## Ca5MgZn2 [Fmmm], neutral Zn interstitial, 32-atom cell, from the pure elements
SG4 results
remark: doubtful: it includes the strain energy of another functional's geometry
defect formation enthalpy ΔH$_{f}$: 0.21 eV